Simulation summary

* clean (111) facet of Pt, MoCl5 adsorbed on a full inhibitor layer of butanethiol (bound by BuSH → C4H9S* + ½ H2; 5.4 per nm²), less one molecule per cell,, 1.67 nm² surface unit cell: r²SCAN+rVV10 (remark: the inhibitors move aside, over an unknown barrier) minimum Mo(molecule)–Pt(surface) distance 2.76 Å, minimum Cl(molecule)–Pt(surface) distance 2.33 Å, shortest distance from the molecule's Mo to an inhibitor's S 2.50 Å, vertical distance of the precursor's Mo above the undisturbed layer's highest heavy atom -3.9 Å, Q_Bader(adsorbate) -0.79 e